* In3AlAs4 (P-43m), Bi on As's site, an ordered alloy: HSE06 hybrid DFT only stable charge state 0.00 e